Simulation summary

Compound & Space group & System & Functional & Remark & Result \\
\hline
Ca2 La1 Zn3 & P4/mmm & (101)-oriented surface, film 10.3 angstroms in thickness & HSE06 & - & density of electronic states g(E) within roughly 0.2 eV on either side of the Fermi level 0.701 states/eV per atom \\
Nb3 Ta2 Zr1 & P4/mmm & (110)-oriented surface, film 9.3 angstroms in thickness & TM & - & density of electronic states g(E) within roughly 0.2 eV on either side of the Fermi level 1.408 states/eV per atom \\
Cu1 Pt3 & R$\bar{3}$m & - & r2SCAN & - & density of electronic states g(E) within roughly 0.2 eV on either side of the Fermi level 1.119 states/eV per atom; average electron speed at the Fermi level 4.291 10⁵ m/s \\
Ge1 Pt2 Si2 & P2$_{1}$/m & (010)-oriented surface, film 3.6 angstroms in thickness & PBEsol & doubtful & density of electronic states g(E) within roughly 0.2 eV on either side of the Fermi level 0.305 states/eV per atom \\
Au3 Cu2 Ge1 & P4/mmm & (110)-oriented surface, film 8.8 angstroms in thickness & r²SCAN+SOC & doubtful & density of electronic states g(E) within roughly 0.2 eV on either side of the Fermi level 0.272 states/eV per atom \\
In4 Ir1 La1 & Pmma & (001)-oriented surface, film 14.9 angstroms in thickness & PBEsol & - & density of electronic states g(E) within roughly 0.2 eV on either side of the Fermi level 0.432 states/eV per atom \\
As1 Se3 Sn1 & R3m & two-dimensional (2D) nanosheet, 2-layer-thick film & HSE06+D3(BJ) & - & density of electronic states g(E) within roughly 0.2 eV on either side of the Fermi level 0.413 states/eV per atom \\
Ni1 Ru1 Sc2 & P4/mmm & (110)-oriented surface, film 11.2 angstroms in thickness & HSE06 & - & density of electronic states g(E) within roughly 0.2 eV on either side of the Fermi level 0.548 states/eV per atom \\